Compound & Symmetry & Theory & Result \\
\hline
cubic calcium platinum phosphide (CaPtP) & No. 198 & PET-OMat-S (machine-learned potential) & formation energy -1.12 eV per atom \\
Ir4P5N3 & P1 & SevenNet-l3i5 (machine-learned potential) & shear modulus (Hill average) 51.70 GPa; Young's modulus (Hill average) 138.9 GPa; highest zone-centre vibration of the computed cell 558.8 cm⁻¹; energy of mixing from IrN2 and IrP2 in the P21/c structure 131.1 meV/atom; Poisson's ratio (Hill average) 0.343; longitudinal speed of sound in a polycrystal 4.644 km/s \\